r2SCAN meta-GGA predicts that a neutral N vacancy in Mg3Be12Al2N12 (space group P-31m) has a vacancy-induced Δμ$_{tot}$ of 1 μB.
r2SCAN meta-GGA gives As$_{2}$BaIr (space group C2/m) a V/N of 23.0 Å3/atom.
r2SCAN meta-GGA gives GaGe$_{2}$Pt$_{2}$ (space group P6$_{3}$/mmc) a mass per unit volume of 11.44 g/cm³, an E$_{hull}$ (compound itself excluded from the hull) of 26 meV per atom, a crystal binding energy relative to isolated atoms of 4.86 eV/atom and a N(E$_{F}$) of 0.31 per eV per atom.
r2SCAN meta-GGA predicts that IrRh$_{5}$Se$_{8}$ (space group P2/m) has a shear modulus G of 61 GPa and a Young's modulus (Y) of 160 GPa.
r2SCAN+U predicts that Ba$_{15}$CdCu$_{8}$O$_{48}$W$_{8}$ (space group P$\bar{4}$m2) has an energy by which FM order is favored over the best competing order of -20.6 meV per magnetic atom.
r2SCAN meta-GGA gives the (0001) surface of MgRe2N4 (space group P63/mmc) a specific surface energy of 1.21 J/m2.
r2SCAN meta-GGA predicts that Ge$_{6}$Ir$_{7}$Zn$_{4}$ (space group Im$\bar{3}$m) has a V/N of 15.2 Å3/atom.
r2SCAN meta-GGA predicts that Hg$_{5}$N$_{7}$Zr$_{11}$ (space group R3m) has an incompressibility of 148 GPa.